{"formula": "gaseous WF5(NHMe)⁻", "case": "doublet, anion of: pentafluoro(methylamido)tungsten", "xc": "ωB97X-D3(BJ)", "maximum Hirshfeld spin population ρs(F)": 0.06, "Hirshfeld spin population on the methylamido ligand": 0.04}
{"formula": "monoclinic HfO2", "sg": "P21/c", "case": "Co on Hf's site, charge -2, spin 3/2, about C1 symmetry, nucleus: O with 2 Hf at 1.98 to 2.00 Å and 1 Co at 2.16 Å, 2.16 Å from the atom with the most spin", "xc": "hybrid DFT (HSE06)", "¹⁷O hyperfine coupling (Axx + Ayy + Azz)/3 [MHz]": -10.1, "¹⁷O axial hyperfine parameter b with A∥ = a + 2b [MHz]": -2.65, "oxygen-17 quadrupole coupling constant (QCC) [MHz]": -0.48, "asymmetry parameter of the electric-field-gradient (EFG) tensor": 0.77, "∫(ρ↑ − ρ↓) dV over the atom's Voronoi cell [electrons]": 0.039, "s contribution to the site's PAW-sphere spin magnetisation [electrons]": 0.004}
{"formula": "Al0.75Sc0.25N:Gd (12.5 cat%), layered hexagonal structure with the layers fixed flat", "case": "stress-free, one quasi-random Al30Sc12Gd6N48 cell", "xc": "DFT (PBEsol)", "remark": "not checked against measurements", "a-axis lattice constant [Å]": 3.495, "c [Å]": 4.385}
{"formula": "clean Co(0001)", "case": "ordered monolayer of the sulfonic acid C12H26O3S (R-SO3H → RSO3* + ½ H2, R = dodecyl), 3.17 molecules per nm², 1 per cell", "xc": "BEEF-vdW on rev-vdW-DF2 geometries", "remark": "this kind of calculation missed its lab check; such changes were mostly too negative", "work function difference (coated minus uncoated) [eV]": 0.05}
{"formula": "zinc blende ZnTe", "case": "substitutional Mg on the Zn site", "xc": "hybrid DFT (HSE06)", "nearest-neighbour Mg–Te distance, charge state 0 [Å]": 2.71, "displacement of Mg from the lattice site in charge state 0 [Å]": 0.02}
{"formula": "amorphous 5:1:6 indium-gallium-zinc oxide", "case": "O atom (bonded to 1 In and 3 Zn; 3.34 Å from the defect) at interstitial H (charge -1; as H on metal; nearest metals In at 1.9 Å, Zn at 1.9 Å, Zn at 3.0 Å, In at 3.1 Å and In at 3.3 Å)", "xc": "LAK on r²SCAN geometries", "remark": "such values missed their lab check; a learned potential made the glass; usually not the lowest form at this charge", "nuclear quadrupole coupling constant C_Q of ¹⁷O [MHz]": 3.05}
{"formula": "cubic yttrium oxide", "case": "Cu in an interstitial position, with the pure elements as reservoirs", "xc": "hybrid DFT (HSE06)", "remark": "a lower state may be missing; not checked against measurements", "formation energy with the Fermi level at midgap [eV]": 2.09, "stable charge state q at midgap EF [e]": 1, "formation energy in the +3 charge state with the Fermi level at the valence band maximum [eV]": -2.36, "formation energy in the +2 charge state with the Fermi level at the valence band maximum [eV]": -2.07, "formation energy in the +1 charge state with the Fermi level at the valence band maximum [eV]": -0.74}
{"formula": "decomposition of SiH2N(CH3)2* into N(CH3)2* + SiH2* on the Si-terminated (021) facet of TiSi2 in the C49 structure (cell axes a < c < b)", "xc": "r²SCAN+rVV10//rev-vdW-DF2", "remark": "not checked against measurements", "ΔE of reaction with adsorbates at infinite separation [eV]": -0.40}
{"formula": "anatase TiO2 supercell of 16 formula units with 1 Be and 2 Ta substituting for Ti", "case": "lowest arrangement found, stress-free, space group P1", "xc": "r²SCAN+rVV10", "remark": "not checked against measurements", "maximum displacement of oxygen atoms from their ideal sites [Å]": 0.25}
{"formula": "amorphous SiO2 with 4.1 OH per nm²", "case": "etch step (*O)Si(OH)3 + H2O(g) → *OH + Si(OH)4(g) (H2O breaking the last Si-O back bond; once the site has reacted with 2 H2O), at the Si that starts bonded to O at 1.61, O at 1.61, O at 1.63 and O at 1.65 Å, whose 1.63 Å bond breaks, 1.45 nm² cell", "xc": "HSE06-D3(BJ)//r²SCAN+rVV10 with a CCSD(T) cluster correction", "remark": "not checked against measurements; one patch of a glass that a learned potential made; one site of one small amorphous model; the surface is metastable, as it has a lower form", "adsorption energy E_ads before reaction (negative = exothermic) [eV]": -0.65, "E(separated products) − E(separated reactants) [eV]": 1.00, "energy of the adsorbed products relative to the separated reactants [eV]": -0.38}
{"formula": "amorphous phase of InGaZnO4 (270 K/ps quench)", "case": "O atom (bonded to 1 In, 2 Ga and 1 Zn; 2.71 Å from the defect) at an O vacancy holding one H (charge +1; as H on metal; the missing O was bonded to 2 In, 1 Ga and 1 Zn; nearest metals In at 2.0 Å, Zn at 2.2 Å, In at 2.8 Å, Ga at 3.3 Å and Ga at 3.5 Å)", "xc": "HSE06 on r²SCAN geometries", "remark": "such values missed their lab check; a learned potential made the glass; includes a lasting rearrangement of the glass", "nuclear quadrupole coupling constant C_Q of ¹⁷O [MHz]": 1.49}
{"formula": "CN* → C* + N* on the Si-terminated (10-12) surface of NbSi2", "xc": "rev-vdW-DF2", "remark": "not checked against measurements; the surface itself rearranges", "ΔE of reaction with adsorbates at infinite separation [eV]": -0.46}